DFT results

[RPBE on rescaled rev-vdW-DF2 geometries] Ge-substituted hexagonal MoSi2(10-11) (one Mo site, 1.2 Å below the Si-terminated surface), relaxed Ge position: off-site (remark: the same calculation in rev-vdW-DF2 missed its lab check on pure metals): substitution energy (Ge taken from solid Ge, Mo returned to solid Mo) = 2.15 eV, segregation energy (from the like site 4.6 Å deep, negative if this site is favored) = -2.42 eV